| formula | system | method | remark | result |
|---|---|---|---|---|
| chlorine–germanium neutral-atom pair in isolation | lowest electronic state found, head-on collision, vs. center-of-mass energy | scalar-relativistic r²SCAN | not checked against measurements | distance of closest approach (at 1 eV) 1.626 Å; distance of closest approach (at 3 eV) 1.565 Å; distance of closest approach (at 10 eV) 1.431 Å; distance of closest approach (at 30 eV) 1.237 Å; distance of closest approach (at 100 eV) 0.967 Å; distance of closest approach (at 300 eV) 0.721 Å |
| He–He pair (neutral atoms, isolated) | lowest electronic state found, head-on collision, vs. center-of-mass energy | scalar-relativistic ωB97M-V | the same calculation in r2SCAN missed its lab check on noble gases' repulsion below 80 eV | distance of closest approach (at 1 eV) 1.335 Å; distance of closest approach (at 3 eV) 1.069 Å; distance of closest approach (at 10 eV) 0.764 Å; distance of closest approach (at 30 eV) 0.4739 Å; distance of closest approach (at 100 eV) 0.2316 Å; distance of closest approach (at 300 eV) 0.1155 Å |
| silicon–antimony neutral-atom pair in isolation | lowest electronic state found, head-on collision, vs. center-of-mass energy | scalar-relativistic CCSD(T) | not checked against measurements; the basis may hold a barely bound electron too tightly | distance of closest approach (at 3000 eV) 0.3735 Å |
| carbon–gallium neutral-atom pair in isolation | lowest electronic state found, head-on collision, vs. center-of-mass energy | scalar-relativistic r²SCAN | not checked against measurements | distance of closest approach (at 1000 eV) 0.3596 Å; distance of closest approach (at 3000 eV) 0.2198 Å |
| an isolated pair of neutral Ge and Tc atoms | lowest electronic state found, head-on collision, by centre-of-mass energy | scalar-relativistic LDA | not checked against measurements | distance of closest approach (at 1000 eV) 0.617 Å; distance of closest approach (at 3000 eV) 0.4443 Å |
| manganese–germanium neutral-atom pair in isolation | lowest electronic state found, head-on collision, vs. center-of-mass energy | scalar-relativistic MP2 | not checked against measurements | distance of closest approach (at 3000 eV) 0.3812 Å |
| an isolated pair of neutral Ga and Sr atoms | lowest electronic state found, head-on collision, by centre-of-mass energy | scalar-relativistic r²SCAN | not checked against measurements | distance of closest approach (at 1 eV) 2.218 Å; distance of closest approach (at 3 eV) 2.016 Å; distance of closest approach (at 10 eV) 1.700 Å; distance of closest approach (at 30 eV) 1.390 Å; distance of closest approach (at 100 eV) 1.079 Å; distance of closest approach (at 300 eV) 0.827 Å |
| lithium–germanium neutral-atom pair in isolation | lowest electronic state found, head-on collision, vs. center-of-mass energy | scalar-relativistic PBE0 | not checked against measurements | distance of closest approach (at 1000 eV) 0.2718 Å; distance of closest approach (at 3000 eV) 0.1616 Å |
| iron–lanthanum neutral-atom pair in isolation | lowest electronic state found, head-on collision, vs. center-of-mass energy | scalar-relativistic ωB97M-V | not checked against measurements | distance of closest approach (at 1 eV) 1.695 Å; distance of closest approach (at 3 eV) 1.604 Å; distance of closest approach (at 10 eV) 1.458 Å; distance of closest approach (at 30 eV) 1.279 Å; distance of closest approach (at 100 eV) 1.055 Å; distance of closest approach (at 300 eV) 0.849 Å |
| scandium–ruthenium neutral-atom pair in isolation | lowest electronic state found, head-on collision, vs. center-of-mass energy | scalar-relativistic r²SCAN | not checked against measurements | distance of closest approach (at 1 eV) 1.514 Å; distance of closest approach (at 3 eV) 1.469 Å; distance of closest approach (at 10 eV) 1.368 Å; distance of closest approach (at 30 eV) 1.216 Å; distance of closest approach (at 100 eV) 1.001 Å; distance of closest approach (at 300 eV) 0.799 Å |
| germanium–indium neutral-atom pair in isolation | lowest electronic state found, head-on collision, vs. center-of-mass energy | scalar-relativistic CCSD(T) | not checked against measurements | distance of closest approach (at 1 eV) 1.977 Å; distance of closest approach (at 3 eV) 1.848 Å; distance of closest approach (at 10 eV) 1.628 Å; distance of closest approach (at 30 eV) 1.386 Å; distance of closest approach (at 100 eV) 1.119 Å; distance of closest approach (at 300 eV) 0.890 Å |
| germanium–rubidium neutral-atom pair in isolation | lowest electronic state found, head-on collision, vs. center-of-mass energy | scalar-relativistic CCSD(T) | not checked against measurements | distance of closest approach (at 1000 eV) 0.612 Å; distance of closest approach (at 3000 eV) 0.4268 Å |